NiZrTeO$_{6}$ (No. 163) by r2SCAN+U -> net magnetic moment μ 0.0 Bohr magnetons per atom
NaFeW2O8 (P2/c) by r2SCAN+U -> net magnetic moment μ 0.0 Bohr magnetons per atom
CdVF$_{6}$ (No. 2) by r2SCAN+U -> net magnetic moment μ 0.1 Bohr magnetons per atom
BaSr (No. 65) by r²SCAN -> net magnetic moment μ 0.0 Bohr magnetons per atom